Computed values

Calculations on Si substituting for Hf near the a-HfO2/a-SiO2 interface (0.3 Å into the amorphous HfO2 from interface 2, at a site bonded to 7 O) with HSE06 (remark: one site in one model; this method missed its lab check) yield a Fermi-contact term A_iso for O-17, atom of highest spin density, q = +1 of -41.4 MHz.